DFT results

According to HSE06 (relaxed in HSE06), nitrogen substituting for oxygen in amorphous indium zinc oxide with In:Zn = 1:3 (at an O site originally bonded to Zn at 2.02 Å, In at 2.11 Å, In at 2.11 Å, In at 2.45 Å) (remark: a learned potential made the glass; not checked against measurements, and a related check on crystals missed; the RPA puts such levels lower in energy; one site in one model) has a transition level below conduction band (+1/-1) of 0.54 eV.
At the PBE0-D3(BJ) level, the gas-phase reaction GaMe2(SiMe3) → GaMe2 + SiMe3 shows a Ga-Si distance to the leaving ligand in the reactant of 2.415 Å, a total Wiberg-Mayer bond order to the leaving ligand of 0.90, a relaxed force constant of the bond that breaks of 130 N/m, a Bader charge on the leaving ligand in the reactant of -0.06 e and an electronic dissociation energy to unrelaxed fragments of 284 kJ/mol.
According to r2SCAN molecular dynamics, the recoil ejection of CuCl from the surface of initially bare Cu(111), then modified (added Cl: 4.6 per nm²) (kick along the outward normal to the group CuCl as a whole with ligands that it shared with its neighbours, which has 9 Cu-Cu and 2 Cl-Cu bonds to the surface and whose Cu lies 1.82 Å below the highest atom, 0.66 nm² cell at 0 K, one trajectory after a recoil of 5.135 eV) has a magnetic moment within the CuCl's atomic spheres (at 182.85 fs) of 0.00 μB.
At the PBEsol (partly with r2SCAN force constants) + T-matrix and Boltzmann transport level, substitutional Si on the Ga site (Si_Ga) in gallium(III) nitride (charge +1, no free-carrier scattering, averaged over directions) (remark: the same calculation in r2SCAN missed its lab check on dopants that give free carriers; the defect's scattering is probably a little low) shows a lattice thermal conductivity at 300 K (1e17 defects/cm³) of 224 W/(m K), a lattice thermal conductivity at 300 K (1e18 defects/cm³) of 222 W/(m K), a lattice thermal conductivity at 300 K (1e19 defects/cm³) of 208 W/(m K), a lattice thermal conductivity at 300 K (1e20 defects/cm³) of 154 W/(m K) and a lattice thermal conductivity at 300 K (1e21 defects/cm³) of 76.6 W/(m K).
At the scalar-relativistic r2SCAN level, an isolated system of one neutral scandium atom and one neutral hafnium atom (lowest electronic state found, spin-unrestricted) shows a net number of unpaired spins (2.2 Å apart) of 1.
According to DFT (r2SCAN), an In atom (neighbours O at 2.05, 2.09, 2.11, 2.13 and 2.16 Å; nearest metal Zn at 3.07 Å; 2.3 Å from the defect) at an O vacancy (charge +2; the missing O was bonded to 3 In and 1 Ga; nearest metals In at 2.2 Å, In at 2.3 Å, Ga at 2.3 Å, In at 2.7 Å and In at 3.4 Å) in amorphous InGaZnO4 cooled from the melt at 270 K/ps (remark: not checked against measurements; a learned potential made the glass; the structure isn't a minimum in HSE06; without the cell's charged background, about 0.2 eV higher per unit of positive charge; with the core hole its sign may differ) has an initial-state In 1s binding-energy shift (relative to its element's mean in the defect-free film) of 0.14 eV and an initial-state In 1s binding-energy shift (relative to the same atom without the defect) of 0.60 eV.
According to ωB97M-V/SMD//B3LYP-D4, HF attack on SiH3–NHSiH3 (molecular model of hydrogen-rich SiN_x or polysilazane) in water with cleavage of the Si–N bond (3 further explicit waters, etchant at 1 mol/L, associative path) (remark: this method missed its lab check; ωB97M-V's Si-N barriers are far below those from measured etch rates) has a Gibbs energy barrier at 25 °C (largest rise from the reactants or any minimum reached first) of 58.2 kJ/mol, a log10 of the Eyring rate per bond in s⁻¹ (25 °C, 1 mol/L of etchant) of 2.6 and a log10 of the second-order Eyring rate constant per bond in L mol⁻¹ s⁻¹ (25 °C, dilute limit) of 2.6.
At the r2SCAN+rVV10//rev-vdW-DF2 level, decomposition of adsorbed COH to adsorbed OH and adsorbed atomic carbon on Si-terminated NbSi2(10-12) (remark: the same calculation in rev-vdW-DF2 missed its lab check) shows an activation barrier from the adsorbed reactant of 0.70 eV.
According to CCSD(T)//ωB97X-D3(BJ), the gas-phase silylation reaction ScBr3 + SiH4 → Sc(SiH3)Br2 + HBr (remark: not checked against measurements) has a reaction enthalpy at 298 K of 225.9 kJ/mol.
According to optB88-vdW//r2SCAN+rVV10, dichlorobis(cyclopentadienyl)hafnium adsorbed on a full inhibitor layer of butanethiol (bound by BuSH → C4H9* + S* + ½ H2; 2.7 per nm²) on bare W(110) (1.48 nm² cell) (remark: not checked against measurements) has a molecular adsorption energy (negative if bound) of -1.04 eV.
At the scalar-relativistic CCSD(T) level, an isolated system of one neutral lanthanum atom and one neutral lutetium atom (lowest electronic state found, classical scattering by the repulsive part of the potential, by centre-of-mass energy) (remark: not checked against measurements) shows a momentum-transfer cross section (at 100 eV) of 5.69 Å², a momentum-transfer cross section (at 300 eV) of 3.67 Å² and a momentum-transfer cross section (at 1000 eV) of 2.10 Å².
According to PBEsol on rescaled r2SCAN geometries, interstitial H (H_i) diffusion in zirconium monocarbide [Fm-3m] (remark: not checked against measurements) has a migration barrier for diffusion in three dimensions (without zero-point energy) of 0.51 eV and a migration barrier for diffusion in three dimensions (with zero-point energy from r2SCAN) of 0.35 eV.
According to RPBE on rescaled rev-vdW-DF2 geometries, O at a subsurface interstitial site of the Al/Ir-terminated IrAl(110) surface (the most weakly bound atom of an adsorbed layer of 5.9 O atoms/nm² (3 per cell), with the others left on the surface, most stable site up to 2.15 Å deep) (remark: the same calculation in rev-vdW-DF2 missed its lab check on pure metals; metastable, as a structure with another adatom moved lies lower) has an energy relative to O on the surface of 2.73 eV.
According to optB88-vdW//r2SCAN+rVV10, an inhibitor layer of tris(dimethylamino)(methyl)silane (bound by SiMe(NMe2)3 + H* → SiC5H15N2* + C2H7N) on methylated amorphous SiO2 with 2.8 Si-CH3/nm² and 1.4 OH/nm² (model of SiOCH) (1.45 nm² cell) (remark: r2SCAN+rVV10 missed its lab check on layers' densities and losses; another form might fill its gaps; one patch of a glass that a learned potential made; the slab may have a lower form) has a saturation coverage (until sites run out or further molecules gain over 0.5 eV less than the first) of 0.7 molecules per nm².
At the HSE06 + one-dimensional multiphonon theory level, substitutional Mn on the Hf site (Mn_Hf) in HZO [Pc] (net spin 2 μB at charge +1 and 3 μB at charge 0) (remark: the spin is unsure; may be a broken-symmetry spin state; the host also self-traps holes; such values missed their lab check badly, and real capture can be far faster) shows a direct multiphonon capture cross-section at 300 K (hole capture at charge 0) of 7.5e-15 cm², a direct multiphonon capture cross-section at 150 K (hole capture at charge 0) of 1.1e-14 cm², a direct multiphonon capture cross-section at 450 K (hole capture at charge 0) of 5.7e-15 cm², a direct multiphonon capture coefficient at 300 K (hole capture at charge 0) of 5.5e-08 cm³/s and an activation energy of the capture cross-section near 300 K (hole capture at charge 0) of -0.02 eV.
According to r2SCAN+rVV10, Cu6 cluster on Ir(111) (lowest form found, unreacted with the surface) (remark: this method missed its lab check) has a binding energy per atom against isolated adatoms (positive if bound) of 0.31 eV, an energy to detach one atom as an isolated adatom of 0.45 eV, an energy per atom relative to the bulk metal of 0.17 eV, a binding energy per atom against free atoms (positive if bound) of 3.96 eV, an energy to split into adsorbed clusters of 4 and 2 atoms of 0.74 eV and an energy to split into adsorbed clusters of 3 and 3 atoms of 0.63 eV.
At the r2SCAN+rVV10 level, polar orthorhombic (Pca21) Hf0.5Zr0.5O2 with Dy on 6.25% of the cation sites and compensating vacancies on 1.56% of the O sites (stress-free, one quasi-random Hf15Zr15Dy2O63 cell) shows an effective coordination number of O of 3.4 and a mean bond length of O of 2.140 Å.
At the rev-vdW-DF2//r2SCAN+rVV10 level, the reaction Ru(C6H6)(chd) → C12H13Ru* + H* (by C-H scission; Ru(C6H6)(chd) = (benzene)(1,3-cyclohexadiene)ruthenium) at a full inhibitor layer of acetic acid (bound by AcOH → C2H3O2* + ½ H2; 7.6 per nm²) on clean (0001) facet of Ru (1.57 nm² cell) (remark: not checked against measurements; from a constrained structure, not a true saddle; the inhibitors move aside, over an unknown barrier) shows a transition-state energy (relative to the separated reactants) of 6.71 eV, an activation barrier (from the adsorbed state) of 7.06 eV and a shift of the transition-state energy by the inhibitor (inhibited less uninhibited surface, each at its best site) of 9.33 eV.
According to r2SCAN-D4//ωB97X-D3(BJ), the gas-phase dissociation HfF4(py) → HfF4 + pyridine (py: pyridine) (remark: not checked against measurements) has a bond dissociation energy at 0 K of 1.11 eV.
According to DFT (r2SCAN), interstitial Ni in Al3Ni [Pnma] (remark: not checked against measurements) has a migration volume (along a) of 2.5 Å³, a Vineyard attempt frequency (along a) of 16 THz and a magnitude of the saddle's imaginary frequency (along a) of 2.9 THz.
According to r2SCAN ΔSCF on r2SCAN+rVV10 geometries, an O atom (bonded to C) of intact adsorbed CO on Mo(110) slab with a p(2×1) array of O adatoms in threefold-coordinated hollows (½ monolayer) (coverage 0.89 per nm²) (remark: not checked against measurements) has a core-level O 1s binding-energy shift (relative to O bonded to C in gaseous CO, after adding the adsorbate-free surface's work function) of -6.20 eV, an initial-state part of the O 1s shift (relative to O bonded to C in gaseous CO, after adding the adsorbate-free surface's work function) of -0.60 eV and a final-state (screening) part of the O 1s shift (relative to O bonded to C in gaseous CO, after adding the adsorbate-free surface's work function) of -5.60 eV.
At the DFT (PBEsol) level, palladium atoms randomly occupying aluminum lattice sites in PdAl [P213] (6.2 per 100 lattice sites, or 12% of the Al sites) shows a density of states at the Fermi level of 0.36 states/(eV atom).
At the DFT (PBEsol) level, wurtzite AlN with In on 8.33% of the cation sites and Lu on 8.33% of the cation sites (stress-free, one quasi-random Al40In4Lu4N48 cell, single domain) (remark: the same calculation in r2SCAN+rVV10 missed its lab check) shows a piezoelectric constant d33 of 7.6 pm/V, a piezoelectric constant d31 of -3.2 pm/V, a piezoelectric constant d15 of -3.8 pm/V and a piezoelectric constant d33,f of a clamped film (along c) of 5.28 pm/V.
At the r2SCAN+rVV10 level, the initially bare (100) surface of MgO after replacing 5.7 O per nm² with 2 Br each (1.41 nm² cell) (remark: a rebuilt layer, which a real surface needn't reach; from a provisional projection) shows a mean Br-Mg ICOHP (added Br bonded to 2 Mg) of -1.38 eV and a mean Br-Mg bond order ICOBI (added Br bonded to 2 Mg) of 0.21.